DFT results

[vdW-DF-C09] WS₃ (space group P6/mmm, hexagonal) (remark: doubtful: it includes the strain energy of another functional's geometry): relative energy E_rel (reference: P4/nmm structure) = -6.79 meV per atom